Calculated properties

## a single Sn adatom at a B step (with a triangular microfacet) of Pd(111)
RPBE results
remark: the slab's magnetism may be an artefact
step-foot site energy referenced to the terrace: -0.684 eV

## isolated Ni atom adsorbed at the B-type ledge of Ag(111) (triangular microfacet geometry)
GGA-PBEsol results
step-foot site energy referenced to the terrace: -0.786 eV

## lone Sn adatom at a step of Au(100) whose edge runs along a close-packed row
r2SCAN+rVV10 results
step-foot site energy referenced to the terrace: -0.030 eV

## isolated Mg adatom at the A step of stepped Al(111) (square microfacet)
r2SCAN+rVV10 results
step-foot site energy referenced to the terrace: -0.785 eV

## a single Mg adatom at a close-packed step of Nb(110)
RPBE results
remark: the slab's magnetism may be an artefact
step-foot site energy referenced to the terrace: -0.514 eV

## isolated Zn atom adsorbed at the B-type ledge of Cu(111) (triangular microfacet geometry)
r2SCAN+rVV10 results
step-foot site energy referenced to the terrace: -0.639 eV

## isolated Mg adatom at the A step of stepped Rh(111) (square microfacet)
r2SCAN+rVV10 results
remark: the slab's magnetism may be an artefact
step-foot site energy referenced to the terrace: -0.900 eV